amorphous SiO2 with 4.1 OH per nm², band of the rock of CH3 bonded to C (mixed with the O-C stretch of CH3 bonded to O; C-C stretch of CH2 bonded to C and Si; the higher in wavenumber of 2 such; one mode per cell) at the reacting site after the step O-H* + Si(nPr)(OMe)3 → O-Si(nPr)(OMe)2* + MeOH, 1.5 nm² cell by rev-vdW-DF2 (remark: such values missed their lab check in r2SCAN+rVV10; one small patch, and a learned potential made the glass; the product may have lower forms) -> ω_harm 1053 cm-1
reaction Rh(acac)(cod)* → Rh(CH3C(O)CHC(CH2)O)(cod)* + H* on Rh(111) precovered with 1.3 acac per nm², 1.57 nm² cell, acac: acetylacetonate, cod: 1,5-cyclooctadiene by rev-vdW-DF2 (remark: this method missed its lab check on clean surfaces' barriers) -> activation energy from the adsorbed reactant 0.48 eV, change in transition-state energy from the clean surface, with both energies relative to the gas 0.36 eV
ZnO (hexagonal, P63mc) with 2.78% Si occupancy on the Zn site (1.2×10²¹ cm⁻³), periodic charge-neutral doping, pristine r2SCAN lattice constants, SOC not included by r2SCAN (remark: not checked against measurements) -> Fermi energy measured from the bottom of the conduction band 1.660 eV
a-InGaZnO (In:Ga:Zn = 5:1:3), In atom (bonded to 5 O; 3.94 Å from the defect) at an O vacancy holding one H (charge -1; as H on metal; the missing O was bonded to 3 In and 1 Zn; nearest metals In at 1.7 Å, Zn at 2.1 Å, In at 2.5 Å, In at 2.6 Å and In at 3.4 Å) by HSE06 on r2SCAN geometries (remark: such values missed their lab check, which had only other elements; a learned potential made the glass; it may ionize in a larger cell; metals trap two of the electrons, and in HSE06 such forms are almost never as stable as charge +1) -> nuclear quadrupole interaction constant C_Q(¹¹⁵In) -128 MHz
amorphous Ga2O3, H atom (neighbours Ga at 1.58 Å (which has 3 O); nearest O at 2.54 and 2.59 Å) at an O vacancy holding two H (charge +1; as one H on metal and a hydroxyl; the missing O was bonded to 3 Ga; nearest metals Ga at 2.0 Å, Ga at 2.2 Å, Ga at 2.6 Å, Ga at 2.7 Å and Ga at 2.9 Å) by LAK on r2SCAN geometries (remark: a learned potential made the glass; this form is never the stable one in HSE06) -> integrated s spin density within the atom's PAW sphere 0.005 electrons
Mn at the Σ7 (321)[-111] symmetric tilt grain boundary in fcc Ir, substituting for Ir, 1.21 solute atoms per nm² by PBEsol + Landauer transport (remark: the same calculation in r2SCAN missed its lab check on pure metals' clean boundaries; what a magnetic solute adds depends strongly on the functional; may not be converged) -> specific resistance for spin-up electrons 1.50 fΩ m², specific resistance for spin-down electrons 1.53 fΩ m²
Si(111):H with one H per top Si, etch step H(g) → H (on the site's own Si), with the surface's Si-Si (the named bond) parted, which frees SiH2(OH)2 (the first reaction of H• near the Si-Si back bond of (*Si)SiH(OH)2), A = 1.15 nm² per surface cell by r2SCAN+rVV10 -> Si-H separation at the saddle point (bond formed in the reaction) 1.82 Å, lower bound for the TS imaginary mode (magnitude) 371 cm-1
H_i in a-In-Ga-Zn-O (In:Ga:Zn = 1:4:1), average over sites by HSE06 + transition-state theory with r2SCAN prefactors (remark: a learned potential made the glass; not checked against measurements; in r2SCAN it would probably ionise first at some sites) -> log10 of the jump rate in Hz at 100 °C, lowest-barrier H hop between metal neighbours, charge state -1 1.0, log10 of the jump rate in Hz at 250 °C, lowest-barrier H hop between metal neighbours, charge state -1 4.4, log10 of the jump rate in Hz at 400 °C, lowest-barrier H hop between metal neighbours, charge state -1 6.3